{"compound": "tetragonal Hf5Mn4Co", "space_group": "P4/mmm, no. 123", "method": "HSE12s", "remark": "doubtful: it relaxed to a cell whose proportions differ from the given one's by over 8%", "calculated E_gap [eV]": 0.00}
{"compound": "tetragonal BaCu2As2", "space_group": "P4/nmm, no. 129", "method": "r2SCAN", "remark": "doubtful", "electronic DOS in a window of about ±0.2 eV centered on the Fermi energy [states/eV per atom]": 0.387}
{"compound": "orthorhombic K2HfHF5", "space_group": "Amm2, no. 38", "system": "under an applied pressure of 8 GPa", "method": "optB88-vdW", "calculated E_gap [eV]": 5.36}
{"compound": "monoclinic RbSeO2F", "space_group": "P21/m, no. 11", "method": "PBEsol", "remark": "doubtful", "average electron effective mass [m₀]": 1.07}
{"compound": "Tl2MnF4", "space_group": "I4/mmm", "method": "r2SCAN", "remark": "doubtful: the cell is unstable against strain in DFT", "C11 [GPa]": 85.61, "C12 [GPa]": 34.18, "C13 [GPa]": 36.13, "C33 [GPa]": 79.95, "C44 [GPa]": -14.94}
{"compound": "K2NiF4-type La2NiO4", "system": "-1% biaxial strain parallel to (001)", "experiment": "unstrained La2NiO4 (Fmmm): density 7.02 g/cm³ (powder, 298 K, from literature cell parameters, X-ray density); unstrained La2NiO4 (K2MgF4 type, I4/mmm): a = 3.855, c = 12.652 Å", "method": "r2SCAN", "cell length a [Å]": 3.846, "c-axis lattice parameter [Å]": 12.59, "volumetric mass density [g/cm^3]": 7.145, "mean nearest-neighbour (NN) spacing [Å]": 2.131, "shortest O–X distance (X in the first shell) [Å]": 1.923, "first-shell O bond distance (max.) [Å]": 2.347}
{"compound": "tetragonal Hf2CrPt", "space_group": "P4/mmm, no. 123", "method": "SevenNet-0 (machine-learned potential)", "remark": "doubtful: it relaxed to a cell whose proportions differ from the given one's by over 8%", "E_form [eV per atom]": -0.65}
{"compound": "C14H12N2S4", "space_group": "P-1", "method": "r2SCAN+D3(BJ)", "mean atomic volume [Å³ per atom]": 10.9}
{"compound": "monoclinic C26H20N2O4Se4", "space_group": "C2/c, no. 15", "method": "rVV10", "average electron effective mass [m₀]": 2.33}
{"compound": "monoclinic MnVB6", "space_group": "Cm, no. 8", "method": "SOGGA", "E_form [eV per atom]": -0.44}
{"compound": "cubic SrVF6", "space_group": "Fm-3m, no. 225", "system": "in the unit cell of SrMoF6", "method": "MS-B86bl", "electronic DOS in a window of about ±0.2 eV centered on the Fermi energy [states/eV per atom]": 1.025, "spin polarisation of the electronic states near the Fermi level [%]": 100, "largest local magnetic moment (spin contribution) [μB]": 1.029}
{"compound": "monoclinic Sb2AsTe", "space_group": "C2/m, no. 12", "system": "P2/m ordering, 50% unlike pairs", "method": "LDA", "remark": "doubtful: a label or description may not fit the structure that was computed", "electronic DOS in a window of about ±0.4 eV centered on the Fermi energy [states/eV per atom]": 0.566}